Calculated properties

anatase titania was studied in the study of doping limits (r2SCAN, against HSE06's band edges), where its n-type doping limit below the CBM equals -0.94 eV, its p-type doping limit relative to the valence band maximum equals 1.74 eV and its doping limit (lesser of n-type and p-type) equals -0.94 eV.
ZrCa₂O₄ (space group Pbam) (atoms: as cut) was studied in G0W0 from r2SCAN, where its quasi-particle gap from single-shot GW equals 6.23 eV.
The point defect Nᵢ in PtSi₆₄ (space group R3̄m) was studied in r2SCAN meta-GGA (remark: may include the filling of a band), where its binding energy (BE) of one additional N atom equals 0.15 eV.
Within r2SCAN meta-GGA, the (10-10) surface of Ti3AlC2 (space group P63/mmc) is found to have an electron work function of 3.9 eV.
Within r2SCAN meta-GGA, a (111) slab of MoW (space group Cmmm) is found to have a surface formation energy of 3.3 J m⁻².
Pd₅V₄ (space group Immm) was studied in r2SCAN meta-GGA, where its E_f equals -0.3 eV/atom.
Within DFT (PBEsol), V₅B₆ (space group Cmmm) is found to have an E_f of -0.9 eV/atom.
Within r2SCAN meta-GGA, AlAgV (space group P4/nmm) is found to have a bulk modulus B_0 of 132 GPa.
Within r2SCAN meta-GGA, a (101̄0) slab of ReNb₄ (space group R3̄m) is found to have a surface formation energy of 2.9 J m⁻².
BaNiSi (space group P21/c) was studied in r2SCAN meta-GGA, where its ρ_calc equals 5.22 g cm⁻³, its formation energy with respect to competing phases equals 15 meV/atom, its cohesive energy equals 4.31 eV/atom and its DOS at E_F equals 0.47 per eV per atom.
Within HSE06 hybrid DFT, Zn₂K₂O₃ (space group P2₁/c) is found to have a net magnetic moment μ of 0.0 μB per atom.
GeSi₃₁O₆₄ (space group C2) was studied in r2SCAN meta-GGA, where its cell volume per atom equals 14 Å3/atom.